Simulation summary

compound	system	theory	remark	Fermi contact hyperfine parameter a of ¹¹⁵In [MHz]	b(¹¹⁵In) (A∥ = a + 2b) [MHz]
bixbyite indium oxide	Cu_In center, charge 0, spin 1, on the In site with 6 O at a mean 2.18 Å, about S6 symmetry, nucleus: In with 6 O at 2.14 to 2.23 Å, 6.36 Å from the atom with the most spin, mean of 6 alike	HSE	the isotropic part lacks core polarization	-1.28	0.06